Calculated properties

Q: What does r2SCAN give for the (01-12) surface of CsAc2Te3 (P-3m1)?
A: The electron work function is 2.51 eV.

Q: What does r2SCAN+rVV10 give for CdTaAsO₆ (P312)?
A: The crystallographic density D_x is 7.24 g cm⁻³, the decomposition energy (negative if stable) is 77 meV per atom and the crystal binding energy relative to isolated atoms is 5.37 eV/atom.

Q: What does r2SCAN+rVV10 give for 2H-WS₂ (P6₃/mmc)?
A: The ΔH_f is -0.92 eV/atom.
When it is measured, the formation enthalpy is -62 kcal/mol (298 K).

Task: estimate the r2SCAN result for CuMo₆S₈ (P1).
Answer: net magnetic moment μ 0.00 Bohr magnetons per atom